Calculated properties

Formula & Case & Functional & Remark & Result \\
\hline
the reaction Zr(CH3O)(MeCp)2(CH3)* → Zr(CH3O)(MeCp)(CH3)* + (MeCp)* on Si-terminated ZrSi2(021) (axes c < a < b) & - & optB88-vdW//rev-vdW-DF2 & the same calculation in rev-vdW-DF2 missed its lab check; the saddle is mainly another motion than the bond's breaking & activation barrier from the adsorbed reactant 1.77 eV; energy of the transition state relative to the gas-phase reactant 0.27 eV \\
fluorinated bixbyite In2O3(111), with 3.4 bridging F per nm² & F atom (bonded to 3 In of the surface) of reacted MoF6 (split into F5MoO (with O from the slab, on In) and F (on In)), coverage 0.56 per nm² & r2SCAN ΔSCF on r2SCAN+rVV10 geometries & not checked against measurements; other products may be lower & core-level F 1s binding-energy shift (relative to F bonded to Mo in gaseous MoF6) -2.90 eV; initial-state part of the F 1s shift (relative to F bonded to Mo in gaseous MoF6) -1.60 eV; final-state (screening) part of the F 1s shift (relative to F bonded to Mo in gaseous MoF6) -1.30 eV \\